| crystal | system | method | remark | result |
|---|---|---|---|---|
| clean Mo(110) surface | Ta atom (in Cl3Ta; bonded to 3 Cl, and to 4 Mo of the surface) of reacted TaCl5 (split into Cl3Ta (on Mo) and 2 × Cl (on Mo)), coverage 0.89 per nm² | PBEsol ΔSCF on r2SCAN+rVV10 geometries | not checked against measurements; other products may be lower; less sure for a transition metal in a compound | Ta 4f7/2 binding energy shift relative to Ta bonded to 5 Cl in gas-phase TaCl$_5$, with the work function of the adsorbate-free surface added -5.10 eV |
| electron-impact cracking of WO(NH$_2$)$_2$ gas to W(NH$_2$)$_2$⁺ + O + 2e⁻ | - | B2GP-PLYP-D3(BJ)//ωB97X-D3(BJ) | not checked against measurements | thermochemical threshold at 0 K 14.71 eV |